DFT results

Compound & System & Functional & Remark & Result \\
\hline
otherwise H-covered Si(001) with a (2×1) reconstruction & reaction CH3* + H* → CH4(g) (recombinative desorption) at the two atoms of one dimer (Ge-CH3 and Ge-H), surface cell area 2.36 nm² & transition-state theory on r²SCAN+rVV10 & this method missed its lab check on barriers & base-10 logarithm of the barrier-crossing rate constant in s⁻¹ at 400 °C -4.6; base-10 logarithm of the barrier-crossing rate constant in s⁻¹ at 600 °C -0.4; base-10 logarithm of the barrier-crossing rate constant in s⁻¹ at 800 °C 2.2; base-10 logarithm of the barrier-crossing rate constant in s⁻¹ at 1000 °C 4.0 \\
fluorinated α-Al2O3(0001), with 15.3 bridging F per nm² & etch step *AlF3 + *O + HF(g) + HF(g) → *AlF3-F + *O-H + HF(g) (HF splitting its H-F bond over AlF3 and O, with a second HF as the proton's relay), surface unit cell of 1.37 nm² & transition-state theory on HSE06-D3(BJ)//r²SCAN+rVV10 & not checked against measurements; a lower path may exist; a surface atom is also pulled from its site & log10 of the unimolecular rate constant in s⁻¹ at 25 °C, adsorbed state to transition state -52.8; log10 of the unimolecular rate constant in s⁻¹ at 250 °C, adsorbed state to transition state -25.8; log10 of the unimolecular rate constant in s⁻¹ at 600 °C, adsorbed state to transition state -11.5 \\